When fluorite-type Al₂Cu(111) surface (6.6 Å thick film) is calculated with PBEsol, the density of states N(E) averaged over approximately E_F ± 0.2 eV is 0.546 states/eV per atom. When a neutral Mo vacancy (site 1 of 3) in WMo3Se2Te6 in P3m1 (36-atom cell) is calculated with r2SCAN+rVV10, the average outward relaxation of the first-neighbor shell around the defect is 0.048 Å and the maximum host-atom displacement Δr_max is 0.257 Å. When the (001) surface plane of lithium niobate (LiNbO₃) in C2/c (4.9 Å thick film) is calculated with WC, the E_vac − E_VBM is 6.19 eV. When zircon-type hafnium silicate is calculated with HSE03, the theoretical electronic band gap is 6.96 eV. In experiments on HfSiO4 (amorphous), the band gap is 6.0 eV.